Within r2SCAN+rVV10, a free-standing (10-11) film of 6 cation layers cut from hexagonal (P-3m1) La2O3 (indexed on a 3.9 × 3.9 × 6.1 Å cell, 2×1 cell, with 3 HF taken up on each face per 55 Å² cell) (remark: not checked against measurements) is found to have a mean d(M–F_2c) at the surface of 2.42 Å, a mean Bader charge of 2-coordinate fluorine at the surface of -0.82 e, a mean d(M–F_4c) at the surface of 2.63 Å, a mean Bader charge of 4-coordinate fluorine at the surface of -0.84 e, a mean d(M–O_3c) at the surface of 2.28 Å and a mean Bader charge of 3-coordinate oxygen at the surface of -1.32 e.